First-principles data

Task: estimate the r²SCAN result for near-interface V_O, a-Al₂O₃ on bixbyite In₂O₃(001) (0.0 Å into the bixbyite In2O3 from interface 1, at a site bonded to 1 Al + 2 In) (remark: one site in one model; shallow levels aren't counted).
Answer: stable charge with the Fermi level at the VBM of bixbyite In2O3 2 e and stable charge with the Fermi level at the CBM of bixbyite In2O3 0.00 e